{"formula": "Bi1 Sb5 Te9", "sg": "Cm, #8", "case": "(001)-plane biaxial strain: +2.4%", "xc": "PBE+D3(BJ)", "E_strained − E_unstrained [meV atom⁻¹]": 7.498, "half-trace of the in-plane stress tensor (compression negative) [GPa]": 1.538}
{"formula": "AuPb4", "sg": "Ccce", "case": "+3.6% shear strain between [100] and [001]", "xc": "DFT-PBEsol", "remark": "doubtful", "E_strained − E_unstrained [meV atom⁻¹]": 1.393}
{"formula": "Ba1 Hf1 O6 Sr1 Zr1", "sg": "Pmmm, #47", "xc": "DFT-PBEsol", "remark": "doubtful", "hole conductivity effective mass (directional harmonic mean) [mₑ]": 1.196}
{"formula": "Ge3 Si2 Sn1", "sg": "I-4m2, #119", "xc": "AM05", "lowest q = 0 optical phonon frequency ν_opt (minus sign if imaginary) [cm⁻¹]": 63.79}